With HSE06 hybrid DFT, we obtain for a N-on-O substitution (N_O) in monoclinic zirconia [P21/c] (charge 0, spin 1/2, on the O site with 3 Zr at a mean 2.09 Å, about C1 symmetry, nucleus: Zr with 6 O at 2.05 to 2.27 Å and 1 N at 2.12 Å, 2.12 Å from the atom with the most spin) (remark: this charge is never the stable one) a quadrupole coupling eQVzz/h of ⁹¹Zr of 25.1 MHz, a field-gradient asymmetry η of 0.82, a net spin on the atom (in its Voronoi cell) of -0.003 electrons, a net s spin on the atom (in its PAW sphere) of -0.003 electrons, a net d spin on the atom (in its PAW sphere) of -0.006 electrons and a net f spin on the atom (in its PAW sphere) of 0.001 electrons.